Simulation summary

NiAgBi2 [P-3m1] by r2SCAN meta-GGA -> free-carrier plasma frequency 5.37 eV, rms electron group velocity at E_F 8.28 ×10⁵ m/s, ρ_0λ product 14.6 ×10⁻¹⁶ Ω m², ω_p,min 3.88 eV, Drude plasma energy (maximum over directions) 5.98 eV, ρλ along the most favorable axis 12.0 ×10⁻¹⁶ Ω m²
cubic MnTe4Y2 [Fd-3m] by r2SCAN+rVV10 -> Y 4d electron count per atom (filled states) 1.8, Mn 3d electron count per atom (filled states) 5.3, centre of gravity of the occupied Mn 3d states with respect to the top of the valence band -3.29 eV, Te 5s electron count per atom (filled states) 1.7, centre of gravity of the occupied Te 5s states with respect to the top of the valence band -10.47 eV, Te 5p electron count per atom (filled states) 4.7
orthorhombic Ag2Br2SeZn [Cmc2_1] by r2SCAN+rVV10 -> conduction-band effective mass 0.22 m_0
orthorhombic B6LaMo2 [Immm] by r2SCAN meta-GGA -> ⟨V_Bader⟩(La) 18.4 Å^3, ⟨V_Bader⟩(Mo) 12.4 Å^3, ⟨V_Bader⟩(B) 8.9 Å^3
Sr3Ag2Zn9 [Immm] by r2SCAN meta-GGA -> interband contribution to ε_2 at 3 eV 7.8, interband contribution to ε_2 at 5 eV 3.7
tetragonal SeSnY2 [I4_1/amd] by r2SCAN+rVV10 -> free-carrier plasma frequency 2.12 eV, rms electron group velocity at E_F 5.28 ×10⁵ m/s, ρ_0λ product 60.3 ×10⁻¹⁶ Ω m², ω_p,min 2.07 eV, Drude plasma energy (maximum over directions) 2.20 eV, ρλ along the most favorable axis 55.6 ×10⁻¹⁶ Ω m²
tetragonal Ti8Zn [I4/mmm] by r2SCAN meta-GGA -> V/N 17 Å^3/atom
orthorhombic Sb2Se3 [Pnma] by r2SCAN+rVV10 -> average partial charge on antimony by Bader partitioning 0.94 e, average partial charge on selenium by Bader partitioning -0.63 e